PdAuSn8 (C222), -2.25% biaxial strain in the (001) plane by DFT (r2SCAN) → density of states N(E) averaged over approximately E_F ± 0.2 eV 0.347 states/eV per atom, mean in-plane stress (negative in compression) -3.134 GPa